DFT results

Mo2Re (space group Fmmm, #69), (100) facet, 4.7 Å film by PBEsol => N(E) within ~0.2 eV of EF 1.363 states/eV per atom
Hf2P3I3 (space group Pm, #6), 2D sheet, 3 layers by PBE (remark: doubtful) => work function φ 4.1 eV
TiS2 (space group P-3m1, #164) by r2SCAN (remark: doubtful: it includes the strain energy of another functional's geometry) => E_f -1.5 eV per atom [experimental value: formation enthalpy -407.1 kJ/mol, or -1.406 eV/atom (hexagonal, 298 K)]
BiSb3S2Te4 (space group Cm, #8), substitutional Pb on the Sb site (site 3 of 3), 1 in 9 by PBE+D3(BJ) => lattice parameter along the a axis 7.241 Å, lattice constant b 4.181 Å, unit-cell parameter c 19.49 Å, average distance from the dopant site to its 3 nearest neighbors 2.950 Å, atomic volume change ΔΩ/Ω0 0.607 %